Computed values

1. CaSO4 (space group F-43m), (110) surface, 6.0 Å film: GGA-PBEsol calculated smallest valence-to-conduction band gap at the same k-point 5.380 eV